## clean NiAl(110) slab, surface Al atom (bonded to 6 Ni and 2 Al, and to O of the adsorbate; 0.2 Å above the adsorbate-free surface's top heavy atom) beside intact adsorbed WOCl4, 1.08 nm⁻² coverage
r²SCAN ΔSCF on r²SCAN+rVV10 geometries results
remark: its lab check passed, but had no case like this; partly dissociated, with a bond stretched by over 18%; its calibration, in a metal, may not carry over
E$_{B}$(Al 2p3/2) (E$_{F}$ = 0, calibrated to one experimental line): 72.90 eV

## clean AlN(10-10) slab, surface Al atom (bonded to 3 N, and to C of the adsorbate; 0.1 Å above the adsorbate-free surface's top heavy atom) beside the adsorbed product of the step ZnEt2 → ZnEt* + Et*, 1.08 nm⁻² coverage
r²SCAN ΔSCF on r²SCAN+rVV10 geometries results
remark: its lab check passed, but had no case like this; its calibration, in a metal, may not carry over; the product may have lower forms
BE(Al 2p3/2) relative to E$_{vac}$ of the surface prior to adsorption (single-line experimental calibration): 77.53 eV

## bare non-crystalline Al$_{2}$O$_{3}$, surface Al atom (bonded to 4 O; 2.4 Å below the adsorbate-free surface's top heavy atom) beside reacted InMe3 (split into C2H6In (on O) and CH3 (on Al)), 0.90 nm⁻² coverage
HSE06 ΔSCF on r²SCAN+rVV10 geometries results
remark: its lab check passed, but had no case like this; one small patch, and a learned potential made the glass; its calibration, in a metal, may not carry over; other products may be lower
BE(Al 2p3/2) relative to E$_{vac}$ of the surface prior to adsorption (single-line experimental calibration): 80.31 eV

## hydroxylated hexagonal La$_{2}$O$_{3}$(0001) (10.0 OH/nm²), Al atom (in CH4AlO; bonded to O and C, and to 2 O of the surface) of the adsorbed product of the step O-AlMe2* + H2O → O-AlMe(OH)* + CH4 (earlier: AlMe3 monomer binds at O-H and loses Me as CH4), 0.83 nm⁻² coverage
HSE06 ΔSCF on r²SCAN+rVV10 geometries results
remark: its lab check passed, but had no case like this; one of several forms of this termination; the surface is metastable, as it has a lower form; its calibration, in a metal, may not carry over; the product may have lower forms; a little less sure, as it converged slowly
BE(Al 2p3/2) relative to E$_{vac}$ of the surface prior to adsorption (single-line experimental calibration): 76.95 eV

## β-Si$_{3}$N$_{4}$(10-10) (4.5 NH$_{2}$/nm², 4.5 NH/nm²), Al atom (bonded to 3 Cl, and to 2 N of the surface) of intact adsorbed AlCl3, 0.76 nm⁻² coverage
HSE06 ΔSCF on r²SCAN+rVV10 geometries results
remark: its lab check passed, but had no case like this; its calibration, in a metal, may not carry over
BE(Al 2p3/2) relative to E$_{vac}$ of the surface prior to adsorption (single-line experimental calibration): 78.76 eV